With r²SCAN, we obtain for an O atom (bonded to 2 In and 2 Zn; 3.44 Å from the defect) at an O vacancy (charge +2; the missing O was bonded to 2 In and 1 Zn; nearest metals In at 2.0 Å, In at 2.1 Å, Zn at 2.3 Å, Ga at 3.1 Å and Zn at 3.2 Å) in low-density non-crystalline InGaZnO4 (mass density 5.24 g/cm³) (remark: such values missed their lab check; a learned potential made the glass; includes a lasting rearrangement of the glass; the sign means little, as η is near 1) a ¹⁷O quadrupolar coupling constant C_Q of -3.94 MHz and an EFG asymmetry parameter η of 0.92.